As2Ni2Tm (space group No. 154) by PBE => a-axis length 6.623 Å, unit-cell edge length c 6.961 Å
ordered AlSe0.5S0.5 (space group No. 160), at 6 GPa by PBE+D3(BJ) => a-axis length 3.536 Å, unit-cell edge length c 22.48 Å, crystallographic density Dx 3.377 g/cm³, average nearest-neighbour interatomic distance 2.340 Å, Al-site bond length averaged over the 4 nearest neighbours 2.383 Å
C2NbV (space group No. 187), biaxially strained by -3% in the (0001) plane by PBE => a-axis length 2.874 Å, unit-cell edge length c 5.598 Å, crystallographic density Dx 6.961 g/cm³, average nearest-neighbour interatomic distance 2.143 Å, shortest V–neighbor distance in the first coordination shell 2.114 Å, maximum distance from V to its first-shell neighbors 2.114 Å
YLuV2O8 (space group I-4m2) by PBE => a-axis length 7.099 Å, unit-cell edge length c 6.268 Å, crystallographic density Dx 5.192 g/cm³, average nearest-neighbour interatomic distance 1.810 Å, shortest O–neighbor distance in the first coordination shell 1.714 Å, maximum distance from O to its first-shell neighbors 1.718 Å